First-principles data

Crystal & Space group & System & Method & Remark & Result & experiment \\
\hline
Nb6PtPd & P4/mmm & +1% biaxial strain in the (110) plane & PET-OMAD-S (machine-learned potential) & - & volume 17 Å3/atom & - \\
Ruddlesden-Popper Sr2TiO4 & I4/mmm & - & GW (G₀W₀@PBE) & - & theoretical smallest direct gap 3.955 eV & - \\
Ge$_{2}$Ga$_{2}$S$_{5}$ & P$\bar{3}$m1 & - & r2SCAN & - & density of states within about 0.2 eV of the Fermi energy 0.081 states/eV per atom & - \\
Ru$_{2}$CaSrO$_{6}$ & I$\bar{4}$2m & - & r2SCAN & - & total magnetic moment per atom 0.4 μB/atom & - \\
ScSbO$_{4}$ & I$\bar{4}$ & - & PBEsol & - & m$_{e}$* 1.55 mₑ & - \\
Pd & Fm-3m & -2% biaxial strain in the (001) plane & PW91 & - & theoretical electronic band gap 0.0 eV & unstrained Pd (Fm-3m): band gap 0 eV (a metal, no gap) \\
SnSi$_{3}$ & P$\bar{4}$m2 & under uniaxial strain of +2.25% in the [110] direction, other dimensions fixed & GW (G₀W₀@PBE) & - & theoretical smallest direct gap 0.774 eV & - \\
MgSiO3 & Pbcn & - & HSE06@PBE & - & theoretical smallest direct gap 6.771 eV & MgSiO3 (enstatite, Pbca): band gap 8.8 eV (300 K, normal-incidence specular reflectance) \\
Ti$_{3}$TaSi$_{4}$ & Pmmm & biaxially strained by +4.5% in the (001) plane & PET-MAD-S 1.6 (machine-learned potential) & - & volume 16 Å3/atom & - \\
Zr$_{3}$O & P6$_{3}$22 & biaxially strained by +1.5% in the (10$\bar{1}$0) plane & MACE-MPA-0 (machine-learned potential) & - & energy difference ΔE with respect to the unstrained lattice 5.543 meV/atom; average in-plane stress (σ$_{xx}$ + σ$_{yy}$)/2 (tensile > 0) 3.190 GPa & - \\
rhombohedral lanthanum aluminate & R$\bar{3}$c & - & PBE & - & m$_{e}$* 0.97 mₑ & - \\
CaF2-type cobalt disilicide & - & under +4.5% shear between [001] and [110] & r2SCAN & without LO-TO splitting & highest phonon wavenumber at q = 0 (without LO–TO splitting) 360 cm^-1 & - \\
Cu$_{2}$KSe$_{2}$ & I4/mmm & - & PBEsol & - & mass per unit volume 5.191 g/cc; mean nearest-neighbour (NN) spacing 2.625 angstrom; a-axis length 3.878 angstrom; unit cell dimension c 13.79 angstrom; ⟨d⟩ from the Cu site to its 4 NNs 2.436 angstrom & - \\
MnAuSrAs$_{2}$ & I$\bar{4}$m2 & under +1.8% shear between [001] and [100] & PBEsol & - & mean nearest-neighbour (NN) spacing 2.714 angstrom; minimum first-shell distance around Mn 2.569 angstrom; d$_{max}$ from Mn to its first coordination shell 2.594 angstrom & - \\
Sc2AlIn3N6 & C2/m & - & GW (G₀W₀@PBEsol) & - & theoretical electronic band gap 2.7 eV & - \\
Al$_{3}$Sc$_{4}$N$_{7}$ & Immm & - & MACE-MPA-0 (machine-learned potential) & - & volume 10 Å3/atom & - \\
FeTiSr$_{2}$O$_{6}$ & P4/mmm & - & WC & - & total magnetic moment per atom 0.3 μB/atom & - \\
B$_{4}$Ge & R$\bar{3}$m & - & revPBE & - & formation enthalpy 0.3 eV/atom & - \\
α-AuO$_{2}$F$_{6}$ & - & under uniaxial strain of -3% in the [100] direction, other dimensions fixed & PBEsol+D3(BJ) & doubtful: the average over energy may be far from the value at the Fermi level itself, and can even change the other way & density of states within about 0.2 eV of the Fermi energy 0.883 states/eV per atom & - \\
MoVSe$_{4}$ & P$\bar{6}$m2 & - & PBE+D3(BJ) & - & total magnetic moment per atom 0.1 μB/atom & - \\
RuBiO$_{3}$ & R3m & - & PBE & - & density of states within about 0.2 eV of the Fermi energy 0.522 states/eV per atom; spin polarization around the Fermi energy -40.38 %; maximum site-projected spin moment 0.658 μ_B & - \\
WHfLi$_{2}$O$_{6}$ & C2 & uniaxially strained by -1.6% along [001] & PBE & - & volume 12 Å3/atom & - \\
tantalum pentoxide & Pmmn & uniaxially strained by -1.5% along [010] & PBE & - & hole effective mass (harmonic mean over directions) 2.316 mₑ; energy difference ΔE with respect to the unstrained lattice 2.423 meV/atom; uniaxial stress (+ tensile, − compressive) -3.570 GPa & - \\
Ni$_{2}$Co$_{3}$Si$_{10}$ & Immm & - & MACE-MPA-0 (machine-learned potential) & - & volume 13 Å3/atom & - \\